Computed values

CuAu-ordered Ga0.5Al0.5As, face: (1 1 2) by a search for surface states (r2SCAN+rVV10) → calculated portion of the bandgap spanned by surface states 0.23 eV, calculated intrusion of filled surface bands into the bulk gap 0.00 eV, calculated in-gap extent of unoccupied surface states below the bulk CBM 0.23 eV
Ag2HgGeTeS3 in P1 by a search for surface states (r2SCAN+rVV10) (remark: may differ on a face or cut of like energy; a learned potential puts a cut that couldn't be used 0.12 J/m² lower) → calculated portion of the bandgap spanned by surface states 0.29 eV, calculated intrusion of filled surface bands into the bulk gap 0.29 eV, calculated in-gap extent of unoccupied surface states below the bulk CBM 0.00 eV